First-principles data

HfMn$_8$Al$_3$ in P3m1, No. 156 | DFT-r2SCAN | sizes of spin moments (with spin-orbit coupling, Hf) 0.17 μB